formula	space group	functional	result
K4Ce3MnSe8	No. 166	r²SCAN+rVV10	band centre from the Fermi level (filled shells, Mn 3d) -3.14 eV; electrons per atom (filled shells, Se 4p) 4.8; band centre from the Fermi level (filled shells, Se 4p) -2.20 eV
Sc4GaSiC2	No. 187	r2SCAN meta-GGA	band centre from the Fermi level (filled shells, Si 3p) -1.89 eV; electrons per atom (filled shells, C 2p) 3.5; band centre from the Fermi level (filled shells, C 2p) -1.70 eV
CaLa2InC	No. 123	r2SCAN meta-GGA	band centre from the Fermi level (filled shells, In 5p) -0.64 eV; electrons per atom (filled shells, C 2p) 3.4; band centre from the Fermi level (filled shells, C 2p) -1.34 eV
Li2Cu2PuSe4	No. 12	r2SCAN meta-GGA	band centre from the Fermi level (filled shells, Se 4p) -3.05 eV